DFT results

ordered IrCo₂Al₀.₅Ga₂.₅ (I4/mmm, tetragonal) by SevenNet-l3i5 (machine-learned potential) -> transverse speed of sound in a polycrystal 2.151 km/s, elastic Debye temperature 310.1 K
GaAlMn₂LaB (P4mm, tetragonal) by DFT (PBEsol) -> transverse speed of sound in a polycrystal 3.747 km/s, elastic Debye temperature 496.6 K
Ta₂AlLaO₈ (Imm2, orthorhombic) by DFT (PBEsol) -> transverse speed of sound in a polycrystal 2.570 km/s, elastic Debye temperature 366.1 K
Y₃MgO (Pm3̄m, cubic) by HISS -> transverse speed of sound in a polycrystal 3.510 km/s, elastic Debye temperature 408.4 K